Simulation summary

gallium mononitride by r2SCAN+D4 -> directionally averaged hole effective mass (harmonic mean) 0.440 m_0; vs experimental value: hole mass = 0.6 m_e (hexagonal, 298 K)
monoclinic AlInK2Sb2 (space group Cm), (3,3) superlattice by DFT-r2SCAN -> directionally averaged hole effective mass (harmonic mean) 0.474 m_0
orthorhombic BeCu2S4Si (space group Amm2) by DFT-r2SCAN -> directionally averaged hole effective mass (harmonic mean) 0.610 m_0
cubic indium monochloride (space group Fm-3m) by DFT-r2SCAN -> directionally averaged hole effective mass (harmonic mean) 0.297 m_0
orthorhombic yttrium disulfide (space group Immm) by DFT-PBEsol -> directionally averaged hole effective mass (harmonic mean) 0.473 m_0, median of the energy distribution of optical transitions 5.218 eV
In3GaTe2S2 (space group Pm) by PBEsol+D3(BJ) -> directionally averaged hole effective mass (harmonic mean) 0.587 m_0
orthorhombic Cd2MgSe2Te (space group Imm2) by DFT-HSE06 -> directionally averaged hole effective mass (harmonic mean) 0.341 m_0
BaGaSnH (space group P3m1) by TASK -> directionally averaged hole effective mass (harmonic mean) 0.081 m_0